Simulation summary

Ir(111) bearing 3.9 terrace Cl per nm², etch step *IrCl3 + *Cl → IrCl4(g) (the Ir is an adatom, and takes Cl from the terrace), 1.02 nm² supercell
functional: r2SCAN+rVV10
remark: the open-shell product is less sure
zero-point correction to the reaction energy to the separated products: -0.02 eV

elementary step SiH3SiH2* + * → SiH3* + SiH2* on tetragonal WSi2(112) with Si termination
functional: r2SCAN+rVV10//rev-vdW-DF2
remark: the same calculation in rev-vdW-DF2 missed its lab check; no saddle, as the path falls straight to the products
activation energy along the proposed path, from the adsorbed reactant: 0.45 eV

surface-bound NH2 on the Ni-terminated (100) plane of delta-phase Ni2Si (unit-cell axes b < a < c), supercell area of 1.05 nm²
functional: r2SCAN+rVV10//rev-vdW-DF2
remark: not checked against measurements
adlayer formation energy per adsorbate at 1.0/nm², with gaseous NH3 and H2 as reference states: -0.93 eV
adlayer formation energy per adsorbate at 3.8/nm², with gaseous NH3 and H2 as reference states: -0.75 eV
adlayer formation energy per adsorbate at 5.7/nm², with gaseous NH3 and H2 as reference states: -0.59 eV
adlayer formation energy per adsorbate at 7.6/nm², with gaseous NH3 and H2 as reference states: -0.49 eV
adlayer formation energy per adsorbate at 9.6/nm², with gaseous NH3 and H2 as reference states: -0.32 eV

gaseous BMeBr2⁺, doublet, cation of: dibromo(methyl)borane
functional: ωB97X-D3(BJ)
Hirshfeld charge on B: 0.22 e
charge on the methyl ligand from Hirshfeld population analysis: 0.12 e
Hirshfeld charge per Br atom: 0.33 e
Hirshfeld spin population on the B atom: 0.02
Hirshfeld spin population ρ_s(CH₃): 0.00
Hirshfeld spin population on each Br atom: 0.49

adsorbate-free W(110), surface W atom (bonded to 10 W, and to 2 C of the adsorbate; 0.1 Å above the adsorbate-free surface's top heavy atom; one of 3 alike) beside the adsorbed product of the step aniline → NHPh* + H* (aniline dissociates at a bond to H), coverage 0.88 × 10¹⁴ cm⁻²
functional: r2SCAN on r2SCAN+rVV10 geometries
remark: the product may have lower forms
W Bader charge (ground state): 0.27 e
q_Bader(W) with the core hole (hole charge included): -0.33 e
difference between the highest and lowest initial-state W 4f7/2 shifts of like atoms: 0.17 eV

electron-impact cracking of ZrCl3(OCH2CF3) gas to ZrCl3⁺ + OCH2CF3 + 2e⁻
functional: B2GP-PLYP-D3(BJ)//ωB97X-D3(BJ)
remark: not checked against measurements
0 K thermochemical limit for the reaction: 12.95 eV

Be and Hf co-doped wurtzite GaN (12.5% and 12.5% of cation sites, respectively), no applied stress, one SQS realization with cell contents Ga36Be6Hf6N48, uniformly poled (one domain)
functional: DFT (r2SCAN)
remark: not checked against measurements
C11: 320 GPa
C12: 132 GPa
C13: 117 GPa
C33: 291 GPa
C44: 90 GPa

amorphous oxide of In and Ga in the atomic ratio 1:5, O atom (neighbours Ga at 1.89 Å (which has 4 O), Ga at 1.89 Å (4 O), Ga at 1.91 Å (5 O)), defect-free, melt-quenched sample 1
functional: LAK ΔSCF on r2SCAN geometries
remark: not checked against measurements; a learned potential made the glass
O 1s chemical shift in binding energy, referenced to the average of all O sites in the defect-free film: 0.24 eV

gas-phase dissociation GeMe(SiH3)⁺ → GeMe⁺ + SiH3
functional: ωB97M-V//ωB97X-D3(BJ)
remark: not checked against measurements
dissociation energy at 0 K: 1.62 eV

adsorbate-free Ru(0001), C atom (bonded to H, N and 2 C; C-N 1.44 Å, C-C 1.52 Å) of intact adsorbed SiH3(NiPr2), coverage 0.99 × 10¹⁴ cm⁻²
functional: r2SCAN on r2SCAN+rVV10 geometries
remark: at best metastable, as a reacted form is lower
C Bader charge (ground state): 0.45 e
q_Bader(C) with the core hole (hole charge included): -0.68 e
screening electrons gained by the adsorbate with the core hole (Bader count, which overstates charge transfer): 0.50

gaseous MoI2, name: molybdenum diiodide
functional: ωB97M-V//ωB97X-D3(BJ)
Mo 4d component of the MO hosting the attached electron after geometry relaxation of the anion: 70 %
I 5p component of the MO hosting the attached electron after geometry relaxation of the anion: 29 %
rms radius of the added electron's orbital at the anion equilibrium geometry: 2.0 angstrom

In-Ga-Zn oxide (amorphous, 3:1:1 metal atomic ratio), O atom (bonded to 3 In and 1 Ga; 3.37 Å from the defect) at an O vacancy (charge +2; the missing O was bonded to 2 In and 2 Zn; nearest metals Zn at 2.2 Å, In at 2.4 Å, In at 2.5 Å, Zn at 2.7 Å and Ga at 3.4 Å)
functional: DFT (r2SCAN)
remark: such values missed their lab check; a learned potential made the glass
¹⁷O C_Q: -3.06 MHz
η (EFG): 0.72

V_O in amorphous In-Ga-Zn-O (In:Ga:Zn = 4:2:3 at. ratio), 168-atom cell, configuration 4, Fermi energy at the conduction band edge, ½O2 reference
functional: DFT (r2SCAN)
remark: a learned potential made the glass; not checked against measurements
min. E_f over sites (charge state +2): 1.72 eV
min. E_f over sites (charge state 0): 2.72 eV

(110) surface of CsCl-type RuAl after random deposition of 4.0 Cl atoms per nm² and annealing, mean value from 2 model surfaces, 101 Å² per periodic surface cell
functional: DFT (r2SCAN)
mean length of the Al–Cl bonds joining the added atoms to the substrate: 2.38 angstrom
mean length of the Ru–Cl bonds joining the added atoms to the substrate: 2.47 angstrom

CH3NH2 adspecies on the Si-terminated (011) surface of IrSi (cell axes b < a < c)
functional: rev-vdW-DF2
d_min(N–Si), adsorbate N to surface Si: 1.95 angstrom
carbon–hydrogen bond length in the adsorbate: 1.10 angstrom
carbon–nitrogen bond length in the adsorbate: 1.49 angstrom
nitrogen–hydrogen bond length in the adsorbate: 1.03 angstrom

Si–Si bond rupture on H₂O attack in aqueous medium (silicon represented by the cluster Si(SiH3)2(OH)–SiH3), microsolvated by 3 additional waters, in pure water, associative channel
functional: r2SCAN-D4/SMD//B3LYP-D4
remark: this method missed its lab check; the change with temperature is unreliable
base-10 logarithm of the per-bond Eyring rate (s⁻¹) in neat water at 80 °C: -3.4
base-10 logarithm of the per-bond Eyring rate (s⁻¹) in neat water at 160 °C: -1.9